Ru2NiGe2Si (P3m1) (at 12 GPa) was studied in PBEsol, where its unit cell dimension a equals 4.103 Å, its c equals 5.070 Å, its density ρ equals 9.753 g/cc, its average nearest-neighbour interatomic distance equals 2.467 Å, its minimum first-shell coordination distance d_min of Ge equals 2.448 Å and its first-shell Ge bond distance (max.) equals 2.956 Å.

Within r2SCAN, Pd1 Pt1 Si4 Ti2 (Pm, monoclinic) is found to have a unit cell dimension a of 4.718 Å, a b-axis length of 3.767 Å, a c of 6.633 Å, a density ρ of 7.178 g/cc, an average nearest-neighbour interatomic distance of 2.435 Å and a lattice parameter β (conventional cell) of 90.66 degrees.